Computed values

Y2Pd6Sb3 [P-62m] was studied in r2SCAN, where its DOS near E_F (about ±0.4 eV) equals 0.410 states/eV per atom.
A neutral vacancy on the S sublattice (V_S) (site 6 of 9) in TaW4S9Te [R3m] (simulation box of 45 atoms) was studied in GFN1-xTB (tight binding), where its DOS near E_F (about ±0.4 eV) equals 0.262 states/eV per atom.
Pb at the Mg position (Pb_Mg) in MgTi2Sn [P4/mmm] (12.5% Pb doping) was studied in HSE06, where its DOS near E_F (about ±0.4 eV) equals 0.599 states/eV per atom.
Within LDA, Co3Ni5 [Pmm2] is found to have a DOS near E_F (about ±0.4 eV) of 1.289 states/eV per atom, a spin polarization ratio near the Fermi energy of -62.10 % and a highest spin moment of any atom of 1.643 Bohr magnetons.